Computed values

We ran HSE06 ΔSCF on r2SCAN geometries on an In atom (with a share of the trapped electrons; neighbours O at 2.02, 2.08 and 2.51 Å; nearest metal In at 2.72 Å; 2.62 Å from the defect) at an O vacancy holding one H (charge -1; as H on metal; the missing O was bonded to 2 In and 2 Ga; nearest metals Ga at 1.9 Å, Ga at 2.4 Å, In at 2.5 Å, In at 2.6 Å and In at 2.7 Å) in amorphous In-Ga oxide (In:Ga = 1:2) (remark: not checked against measurements; a learned potential made the glass; metals trap two of the electrons, and in HSE06 such forms are almost never as stable as charge +1; without the cell's charged background, about 0.2 eV higher per unit of positive charge) and found that its core-electron binding energy shift ΔCEBE of In 3d from the In mean in the defect-free film is -0.23 eV. When the C–F complex (C_O–F_O) in bixbyite indium(III) oxide (charge -1, atom: In with 1 C at 2.12 Å, 4 O at 2.12 to 2.32 Å and 1 F at 2.66 Å, 2.1 Å from the defect) is calculated with PBEsol ΔSCF on r2SCAN geometries (remark: such values missed their lab check, which had only other elements), the In 3d binding energy shift with respect to the corresponding site in the pristine bulk is -0.76 eV and the In 3d BE shift referenced to the mean over In sites in the pristine host is -0.75 eV. We ran HSE06 ΔSCF on r2SCAN geometries on an In atom (with a share of the trapped electrons; neighbours O at 2.13, 2.21, 2.32 and 2.35 Å; nearest metal Zn at 2.89 Å; 3.44 Å from the defect) at an O vacancy holding one H (charge -1; as H on metal; the missing O was bonded to 1 In, 1 Ga and 2 Zn; nearest metals Ga at 1.7 Å, Zn at 2.0 Å, Zn at 2.4 Å, In at 3.1 Å and Ga at 3.2 Å) in a-InGaZnO4 (remark: not checked against measurements; a learned potential made the glass; it may ionize in a larger cell; metals trap two of the electrons, and in HSE06 such forms are almost never as stable as charge +1; without the cell's charged background, about 0.2 eV higher per unit of positive charge) and found that its core-electron binding energy shift ΔCEBE of In 3d from the In mean in the defect-free film is -0.83 eV. When an In atom (neighbours O at 2.14, 2.16, 2.16, 2.27 and 2.34 Å; H at 1.99 Å; nearest metal Ga at 3.12 Å; 1.99 Å from the defect) at an O vacancy holding one H (charge +1; as H on metal; the missing O was bonded to 3 In; nearest metals In at 2.1 Å, In at 2.2 Å, In at 2.4 Å, In at 3.1 Å and In at 3.2 Å) in amorphous In-Ga-Zn oxide (In:Ga:Zn = 4:2:3) is calculated with r2SCAN ΔSCF (remark: not checked against measurements; a learned potential made the glass; without the cell's charged background, about 0.2 eV higher per unit of positive charge), the core-electron binding energy shift ΔCEBE of In 3d from the In mean in the defect-free film is 0.24 eV. When an In atom (neighbours O at 2.01, 2.11, 2.14, 2.16, 2.29 and 2.45 Å; nearest metal Ga at 3.10 Å; 2.45 Å from the defect) at an O vacancy (charge +2; the missing O was bonded to 1 In and 2 Ga; nearest metals Ga at 1.9 Å, In at 2.5 Å, Ga at 2.7 Å, In at 3.4 Å and Ga at 3.5 Å) in non-crystalline In-Ga oxide of metal composition In:Ga = 1:1 is calculated with LAK ΔSCF on r2SCAN geometries (remark: not checked against measurements; a learned potential made the glass; includes a lasting rearrangement of the glass; without the cell's charged background, about 0.2 eV higher per unit of positive charge), the core-electron binding energy shift ΔCEBE of In 3d from the In mean in the defect-free film is 0.15 eV. We ran HSE06 ΔSCF on r2SCAN geometries on an In atom (neighbours O at 2.05, 2.06, 2.13 and 2.14 Å; H at 1.92 Å; nearest metal Zn at 3.06 Å; 1.92 Å from the defect) at an O vacancy holding two H (charge +2; as one H on metal and a hydroxyl; the missing O was bonded to 3 In; nearest metals In at 2.1 Å, In at 2.1 Å, In at 2.3 Å, In at 3.4 Å and In at 3.6 Å) in non-crystalline In-Zn oxide of metal composition In:Zn = 5:1 (remark: not checked against measurements; a learned potential made the glass; includes a lasting rearrangement of the glass; without the cell's charged background, about 0.2 eV higher per unit of positive charge) and found that its core-electron binding energy shift ΔCEBE of In 3d from the In mean in the defect-free film is 0.15 eV. When an In atom (neighbours O at 2.08, 2.11, 2.17, 2.21 and 2.25 Å; nearest metal Zn at 3.15 Å; 2.44 Å from the defect) at an O vacancy (charge +2; the missing O was bonded to 3 In and 1 Zn; nearest metals Zn at 2.1 Å, In at 2.4 Å, In at 2.7 Å, In at 2.8 Å and Ga at 3.2 Å) in amorphous In-Ga-Zn-O (In:Ga:Zn = 4:1:1) is calculated with LAK ΔSCF on r2SCAN geometries (remark: not checked against measurements; a learned potential made the glass; includes a lasting rearrangement of the glass; without the cell's charged background, about 0.2 eV higher per unit of positive charge), the core-electron binding energy shift ΔCEBE of In 3d from the In mean in the defect-free film is 0.62 eV. We ran HSE06 ΔSCF on r2SCAN geometries on an In atom (with a share of the trapped electrons; neighbours O at 2.14, 2.17, 2.20 and 2.34 Å; nearest metal Ga at 2.73 Å; 1.45 Å from the defect) at an O vacancy (charge 0; the missing O was bonded to 2 In, 1 Ga and 1 Zn; nearest metals In at 1.4 Å, Ga at 1.7 Å, Zn at 2.5 Å, In at 2.5 Å and In at 3.7 Å) in amorphous In-Ga-Zn oxide (In:Ga:Zn = 3:1:1) (remark: not checked against measurements; a learned potential made the glass) and found that its core-electron binding energy shift ΔCEBE of In 3d from the In mean in the defect-free film is -0.24 eV.